Computed values

formula & system & method & remark & ⟨Z*$_{aa}$⟩ of Pb [e] & mean Born effective charge Z*$_{bb}$ of Pb [e] & average dynamical effective charge of lead in the c direction [e] & ⟨Z*$_{aa}$⟩ of Ti [e] & mean Born effective charge Z*$_{bb}$ of Ti [e] & average dynamical effective charge of titanium in the c direction [e] \\
\hline
perovskite-structured PbTiO$_3$ & (001) film, biaxial ε$_∥$ = +1%, SG Amm2, pc axes a ≤ b & PBEsol on r2SCAN+rVV10 geometries & not checked against measurements & 3.70 & 3.70 & 3.78 & 5.69 & 5.69 & 6.37 \\